NiSiP4 in P2/m
functional: r2SCAN
mean atomic volume: 15.0 Å³/atom